Calculated properties

| Formula | Space group | Case | Functional | Result |
|---|---|---|---|---|
| In2TiF6 | C2/m | - | PBEsol | calculated band gap 1.31 eV |
| ordered Sn0.45Ge0.15Si0.4 | C2 | - | PBEsol | atomic volume 26.5 A^3/atom |
| hexagonal La2O3 | - | -1% uniaxial strain parallel to [11-20] | WC | directionally averaged hole effective mass (harmonic mean) 1.437 m_e |
| half-Heusler ScNiSb | F-43m | - | SevenNet-0 (machine-learned potential) | shear modulus (VRH average) 31.24 GPa; Young's modulus E in the Hill approximation 84.60 GPa; elastic stiffness constant C11 141.4 GPa; elastic stiffness constant C12 74.05 GPa; elastic stiffness constant C44 29.70 GPa; Poisson's ratio (Hill) 0.354 |